First-principles data

migration of Pd atoms through the bulk ruthenium lattice by PBEsol (remark: the same calculation in r2SCAN missed its lab check) -> E$_m$ of the Pd–vacancy complex on Ru sites 2.46 eV